Computed values

At the HSE level, Zr substituting for Ca (4-fold site) in Ca5Pd2 (space group P-1) (1 in 20) shows a D(E) averaged from about 0.4 eV below to about 0.4 eV above EF of 0.572 states/eV per atom.
According to GGA-PBEsol, a neutral vacant titanium site (VTi) in InWTi2 (space group P4/mmm) (32-atom cell) has a D(E) averaged from about 0.4 eV below to about 0.4 eV above EF of 0.727 states/eV per atom.
At the GAM level, Ta4BaO6 (space group P4/mmm) shows a D(E) averaged from about 0.4 eV below to about 0.4 eV above EF of 0.206 states/eV per atom.
At the GGA-PBEsol level, a magnesium substitutional on aluminum (MgAl) (11-fold site) in Al3Cu2 (space group P-3m1) (1 in 18) shows a D(E) averaged from about 0.4 eV below to about 0.4 eV above EF of 0.268 states/eV per atom.
At the HSE level, a neutral Si vacancy in Ba3Cu3Si2 (space group R-3m) (32-atom cell) shows a D(E) averaged from about 0.4 eV below to about 0.4 eV above EF of 0.439 states/eV per atom.
According to TM, a thallium substitutional on indium (TlIn) in SnInMg6 (space group P4/mmm) (1 in 8) (remark: doubtful) has a D(E) averaged from about 0.4 eV below to about 0.4 eV above EF of 0.437 states/eV per atom.
According to WC, a cadmium substitutional on gallium (CdGa) (next to 6 Co and 2 Fe) in Ga6Co5Fe (space group C2/m) (1 in 12) has a D(E) averaged from about 0.4 eV below to about 0.4 eV above EF of 0.607 states/eV per atom.
According to GGA-PBEsol, a neutral vacant cobalt site (VCo) (next to 12 Co) in Co7Ti (space group Fm-3m) (32-atom cell) has a D(E) averaged from about 0.4 eV below to about 0.4 eV above EF of 1.237 states/eV per atom, a spin polarisation in the vicinity of the Fermi level of -44.60 %, a net spin magnetization integrated over the cell of 35.34 Bohr magnetons and a highest spin magnetic moment among all atomic sites of 1.651 Bohr magnetons.
At the GGA-PBEsol level, Sb substituting for P (next to 3 Mo and 3 W) in TaW2MoP4 (space group P3m1) (1 in 16) shows a D(E) averaged from about 0.4 eV below to about 0.4 eV above EF of 0.421 states/eV per atom.
According to HISS, a neutral vacant zirconium site (VZr) (15-fold site) in AuZr3C (space group Cmcm) (30-atom cell) has a D(E) averaged from about 0.4 eV below to about 0.4 eV above EF of 0.499 states/eV per atom.
At the r2SCAN+SOC level, Ti7TaC4 (space group R3m) shows a D(E) averaged from about 0.4 eV below to about 0.4 eV above EF of 0.547 states/eV per atom.
At the HSE06+D3(BJ) level, a bismuth substitutional on tellurium (Bi_Te) in Pt2VSe4Te2 (space group C2/m) (1 in 6) shows a D(E) averaged from about 0.4 eV below to about 0.4 eV above EF of 0.201 states/eV per atom, a spin polarisation in the vicinity of the Fermi level of 8.17 %, a net spin magnetization integrated over the cell of 5.162 Bohr magnetons and a highest spin magnetic moment among all atomic sites of 1.872 Bohr magnetons.
According to r2SCAN+rVV10, a neutral H interstitial in TiPtSe3Te (space group P3m1) (24-atom cell) has a D(E) averaged from about 0.4 eV below to about 0.4 eV above EF of 0.461 states/eV per atom.
According to r²SCAN, a nickel substitutional on manganese (NiMn) in Al4FeMn (space group P4/mmm) (1 in 4) has a D(E) averaged from about 0.4 eV below to about 0.4 eV above EF of 0.307 states/eV per atom, a spin polarisation in the vicinity of the Fermi level of -33.10 %, a net spin magnetization integrated over the cell of 5.941 Bohr magnetons and a highest spin magnetic moment among all atomic sites of 2.537 Bohr magnetons.
According to HSE, a neutral Sr vacancy in Sr2Pd4Ge3Si (space group P-4m2) (30-atom cell) has a D(E) averaged from about 0.4 eV below to about 0.4 eV above EF of 0.431 states/eV per atom.
At the GGA-PBEsol level, neutral tin on the scandium site (SnSc) (12-fold site) in Sn2Sc6Ge (space group P31m) (27-atom cell) shows a D(E) averaged from about 0.4 eV below to about 0.4 eV above EF of 1.101 states/eV per atom.